First-principles data

| crystal | symmetry | system | theory | Bader charge of Mg (one atom 3.1 Å from the defect's centre) [e] | Bader charge of O (one atom 3.4 Å from the defect's centre) [e] | Bader charge of O (mean over 2 atoms 3.6 Å from the defect's centre) [e] | Bader charge of O (one atom 3.7 Å from the defect's centre) [e] | Bader charge of Mg (mean over 2 atoms 4.3 Å from the defect's centre) [e] |
|---|---|---|---|---|---|---|---|---|
| MgO | Fm-3m | B_Mg–V_O center, in the q = +1 charge state | r²SCAN | 1.66 | -1.68 | -1.66 | -1.68 | 1.67 |